Calculated properties

* InOCl/PdSe₂ bilayer: r²SCAN+rVV10 with HSE06 band edges (remark: this method failed a lab check: barrier for holes) hole barrier from the lower sheet into the upper 2.74 eV
* PtS₂/MoS₂ bilayer: r²SCAN+rVV10 with HSE06 band edges (remark: this method failed a lab check: barrier for holes) hole barrier from the lower sheet into the upper 0.646 eV
* WSi₂N₄/MoSeTe bilayer: r²SCAN+rVV10 with HSE06 band edges (remark: this method failed a lab check: barrier for holes) hole barrier from the lower sheet into the upper 0.755 eV
* HgI₂/ZrSe₃ bilayer: r²SCAN+rVV10 with HSE06 band edges (remark: this method failed a lab check: barrier for holes) hole barrier from the lower sheet into the upper 0.704 eV
* GaS/GaTe bilayer: r²SCAN+rVV10 with HSE06 band edges (remark: this method failed a lab check: barrier for holes) hole barrier from the lower sheet into the upper 1.21 eV
* WTe2 on WSi2N4: r²SCAN+rVV10 with HSE06 band edges (remark: this method failed a lab check: barrier for holes) hole barrier from the lower sheet into the upper -1.02 eV
* W₀.₅Mo₀.₅S₂/PtS₂ bilayer: r²SCAN+rVV10 with HSE06 band edges (remark: this method failed a lab check: barrier for holes) hole barrier from the lower sheet into the upper -0.832 eV
* ZrNCl on GaS: r²SCAN+rVV10 with HSE06 band edges (remark: this method failed a lab check: barrier for holes) hole barrier from the lower sheet into the upper 0.605 eV
* WTeSe/W₀.₇₅Mo₀.₂₅S₂ bilayer: r²SCAN+rVV10 with HSE06 band edges (remark: this method failed a lab check: barrier for holes) hole barrier from the lower sheet into the upper -0.566 eV
* BiOI/GaTe bilayer: r²SCAN+rVV10 with HSE06 band edges (remark: this method failed a lab check: barrier for holes) hole barrier from the lower sheet into the upper 1.20 eV
* CaFI/WTeSe bilayer: r²SCAN+rVV10 with HSE06 band edges (remark: this method failed a lab check: barrier for holes) hole barrier from the lower sheet into the upper 1.66 eV